Computed values

1. AuCsLiSb (R3m, #160): r2SCAN+rVV10 ε_1 at 633 nm 8.8, dielectric loss factor ε″ at 633 nm wavelength 8.3
2. AgBr₄KLi₂ (I4̄2m, #121): r2SCAN+rVV10 energy above the convex hull 90 meV atom⁻¹, energy of cohesion 3.04 eV atom⁻¹, mass per unit volume 3.28 g/cm³
3. AtBr₅Fr₂Nb (I4mm, #107): r2SCAN+rVV10 m*_DOS (electrons) 1.5 m0, CB effective density of states at 300 K 4.7e+19 cm^-3, energy separation to the next conduction band of the same spin 0.04 eV, separation between E_c↑ and E_c↓ 0.45 eV, hole mass 1.7 m0, hole DOS mass m_dh 1.1 m0
4. Ni₅O₂₄P₆Te (R3, #146): r2SCAN+U pressure derivative of the band gap 9.0 meV/GPa, calculated change in band gap per unit volumetric strain -1.05 eV, calculated direct-gap volume deformation potential a_V -1.05 eV, slope of ln(magnetic moment) vs. ln(volume) 0.58, bulk modulus B 116 GPa
5. C₁₅H₁₁AsOS₂ (Cc, #9): r2SCAN+rVV10 4p orbital population per As atom (occupied states) 2.7, occupied As 4p band center relative to the valence band maximum -2.94 eV, 2p orbital population per O atom (occupied states) 4.2, occupied O 2p band center relative to the valence band maximum -4.98 eV, 3p orbital population per S atom (occupied states) 3.7, occupied S 3p band center relative to the valence band maximum -3.83 eV
6. C₂₄H₁₆Cl₂Cu₂N₂O₂ (P1̄, #2): r2SCAN+rVV10 C45 -3.7 GPa, C46 -4.2 GPa, C56 3.1 GPa
7. SrMnRuGe2 (I-4m2): r2SCAN 4p orbital population per Ge atom (occupied states) 3.2, occupied Ge 4p band centre relative to E_F -2.87 eV
8. Ag₅AsCl₂Se₄ (Amm2, #38): r2SCAN with spin–orbit coupling energy separation of the spin-split valence bands 0.00 meV, SOC-induced conduction-band spin splitting 0.00 meV, linear spin-splitting coefficient of the conduction band 0.25 eV Å
9. Hf2ON2 (P1): r2SCAN shifted to the HSE06 gap index of refraction at 589 nm for light polarized 6° from the c-axis 2.53, refractive index n at 13° from [100] (λ = 589 nm) 2.67, principal refractive index at 589 nm approximately along b* 2.70
10. Ca₉CdO₁₀ (C2/m, #12): r2SCAN valence-band separation E_v1 − E_v2 0.00 eV
11. Ca₃CuGa₃Ge₂ (P6̄2m, #189): r2SCAN avg. Im ε_inter for λ from 800 to 2500 nm 28
12. B₂FrO₆Pa (Pmn2₁, #31): r2SCAN 6d orbital population per Pa atom (occupied states) 1.6, occupied Pa 6d band center relative to the valence band maximum -3.17 eV, 5f orbital population per Pa atom (occupied states) 1.5, occupied Pa 5f band center relative to the valence band maximum -1.84 eV, 2p orbital population per B atom (occupied states) 1.0, occupied B 2p band center relative to the valence band maximum -4.31 eV
13. SrPt2GaAl (I-4m2): r2SCAN shear modulus 29.4 GPa, E 80.2 GPa, Poisson's ratio 0.37, mass per unit volume 9.58 g/cm³, bulk modulus B 99.2 GPa, universal anisotropy index A^U 0.38
14. Al₂Ba₂LaP₄ (C2/m, #12): r2SCAN+rVV10 N_5d(E_F) of Ba in states/(eV·Ba atom) 0.72, N_5d(E_F) of La in states/(eV·La atom) 0.86, N_4f(E_F) of La in states/(eV·La atom) 0.072, N_3p(E_F) of Al in states/(eV·Al atom) 0.15, N_3p(E_F) of P in states/(eV·P atom) 0.074
15. Cu₂MgPd₆ (P4₂/mnm, #136): r2SCAN unscreened Drude plasma energy 4.55 eV, −ε_1/ε_2 at 633 nm 0.61, fraction of incident sunlight absorbed by an opaque specimen 32 %, visible transmittance T_vis at a film thickness of 10 nm 27 %, spectral width of the hyperbolic regime 0.00 eV, avg. Im ε_inter for λ from 800 to 2500 nm 45
16. C11H9AgClN3S (P-1): r2SCAN+rVV10 hole effective mass along a direction 13° from [011̄] 8.0 m0, hole effective mass along a direction 17° from [110] 10 m0
17. Cs₂HgPo (Fm3̄m, #225): HSE06 calculated bandgap 2.21 eV
18. HfN₈Ta₃Ti₄ (R3̄m, #166): r2SCAN N_5d(E_F) of Hf in states/(eV·Hf atom) 0.31, N_3d(E_F) of Ti in states/(eV·Ti atom) 0.91, N_5d(E_F) of Ta in states/(eV·Ta atom) 0.61, N_2p(E_F) of N in states/(eV·N atom) 0.12
19. Ag₂BaMg₉ (I4₁/amd, #141): r2SCAN ΔH_f -0.14 eV atom⁻¹
20. MnGeS4 (C2/m): HSE06 calculated min. direct gap 1.37 eV
21. L12 Ni3Pt (Pm-3m): r2SCAN mass per unit volume 13 g/cm³
22. LaMgSi (I4/mmm): r2SCAN mean net atomic charge of La from Bader analysis 1.30 e, mean net atomic charge of Mg from Bader analysis 1.17 e, mean net atomic charge of Si from Bader analysis -2.38 e
23. Y5AuSn3 (P63/mcm): r2SCAN net magnetic moment μ 0.14 μ_B/atom
24. AuPdV (C2/c, #15): r2SCAN absolute value of the spin moment μ_S at the V site (SOC included) 2.04 μ_B
25. FeNbS5 (P21/m): r2SCAN+rVV10 smallest sulfur–sulfur separation d_min 2.06 Å, distance between the nearest iron and sulfur atoms 2.26 Å, distance between the nearest niobium and sulfur atoms 2.49 Å
26. BiLa₄SbSe₂ (P2/m, #10): r2SCAN+rVV10 (remark: metallic, and in good metals electrons carry most of the heat) B/G ratio 1.82, longitudinal elastic wave velocity (v_l) 4.03 km s⁻¹, shear wave velocity 2.27 km s⁻¹, mean sound speed 2.52 km s⁻¹, θ_D 237 K, glass limit of κ_lat 0.48 W/mK
27. AcCH (C2/m, #12): r2SCAN D(E_F) 0.30 per eV per atom
28. NaUO2(CO3) (Pmn21): r2SCAN+U electron effective mass 44.00 m0
29. Tb4FeGa12 (Im-3m): r2SCAN (remark: 4f levels left out) calculated bandgap 0.00 eV
30. Ni6SnSi (P4/mmm): r2SCAN ρλ product along the least favorable axis 31.0 ×10⁻¹⁶ Ω m², current spin polarisation P 10 %
31. LaYAuZn (F-43m): r2SCAN ε_1 at 633 nm -2.9, dielectric loss factor ε″ at 633 nm wavelength 13
32. As₄Cd₂Ge (Pnma, #62): r2SCAN bulk modulus B 50 GPa